- Ge4S2SeTe (Cm), at 2 GPa: HSE06 calculated smallest valence-to-conduction band gap at the same k-point 0.398 eV
- LaPtSbO₆ (P312), under biaxial strain of +1.6% in the (0001) plane: HSE06 calculated band gap 4.02 eV
- Ta2Si (I4/mcm), +1.2% uniaxial strain along [100]: r2SCAN D(E) averaged from about 0.2 eV below to about 0.2 eV above E_F 0.498 states/eV per atom, energy difference ΔE with respect to the unstrained lattice 1.759 meV atom⁻¹, applied uniaxial stress (σ > 0 for tension) 3.007 GPa
- AuSiAs (R3m): r2SCAN formation energy from the elements -0.11 eV per atom
- LaCo₃Pd₂ (Cmmm): PBEsol (remark: without LO-TO splitting) highest phonon wavenumber at q = 0 (without LO–TO splitting) 303 cm⁻¹
- rock salt ScN, +3% biaxial strain in (110), no Poisson relaxation: optB88-vdW D(E) averaged from about 0.2 eV below to about 0.2 eV above E_F 0.016 states/eV per atom, energy difference ΔE with respect to the unstrained lattice 30.51 meV atom⁻¹, average in-plane stress (tensile positive) 13.41 GPa
- Ni₉Cu₂Ag (C2/m): PBEsol (remark: doubtful: it relaxed to a cell whose proportions differ from the given one's by over 8%) incompressibility 204 GPa
- BaRuAsO₆ (P312): PBEsol (remark: not the ground state) D(E) averaged from about 0.2 eV below to about 0.2 eV above E_F 0.360 states/eV per atom, spin polarization around the Fermi energy 59.81 %, largest on-site spin moment 1.453 μ_B
- Rh₂PdAl (P4/mmm), fixed Rh₂CuAl cell: HSE06 (remark: without LO-TO splitting) highest phonon wavenumber at q = 0 (without LO–TO splitting) 314 cm⁻¹
- Ga4N3As (P3m1), +3% uniaxial strain along [1-100]: HSE06 average volume per atom 14.0 Å³ per atom
- NbSn₂S₂Se₄ (P3m1): LDA D(E) averaged from about 0.2 eV below to about 0.2 eV above E_F 0.292 states/eV per atom
- MgHgZnTe₃ (P2): AM05 (remark: doubtful: the gap is so narrow that the bands may be crossed or inverted) calculated band gap 0.09 eV
- Zn2Hg2SeTe3 (P3m1), -2.4% biaxial strain in the (10-10) plane, other dimensions held: r2SCAN energy difference ΔE with respect to the unstrained lattice 12.42 meV atom⁻¹, average in-plane stress (tensile positive) -2.873 GPa
- Sc₄BiSb₃Te₄ (I4mm), fixed Sc₄BiSb₃Se₄ cell: PBEsol calculated band gap 0.00 eV
- ordered CuAlTeSe₀.₅S₀.₅ (P1): PBEsol calculated band gap 1.14 eV
- ordered In₀.₆Al₀.₄As (Imm2): PBEsol calculated smallest valence-to-conduction band gap at the same k-point 0.412 eV